[r²SCAN] Ag7MgBeAl7Te16 (P2), (111) surface: surface formation energy = 0.34 J m⁻²
[r²SCAN] AgCd26Se26At (No. 160), (10-14) surface: surface formation energy = 0.35 J m⁻²